Calculated properties

Formula, Case, Theory, Remark, Wiberg bond order from Ru to the ligand's carbonyl O, Minimum ruthenium–water Wiberg bond index, max. WBI(Ru–OH2)
[Ru(C5H7O2)(H2O)4]⁺(aq), "octahedral, singlet, ligand bound by 2 carbonyl O; ligand, in any protonation state: acetylacetonate", ωB97M-V/SMD//B3LYP-D4 with no outer waters, a structure keeps a stray imaginary mode, 0.41, 0.24, 0.28